DFT results

Q: What does DD-PBE0 on HSE06 geometries give for interstitial Ti in wurtzite GaN in P63mc (charge +2, spin 1, about C3v symmetry, nucleus: Ga with 4 N at 1.93 to 2.00 Å, 3.94 Å from the atom with the most spin, mean of 3 alike) (remark: the isotropic part lacks core polarization)?
A: The isotropic ⁶⁹Ga hyperfine coupling a is -2.03 MHz and the axial ⁶⁹Ga hyperfine coupling b (A∥ = a + 2b) is -0.26 MHz.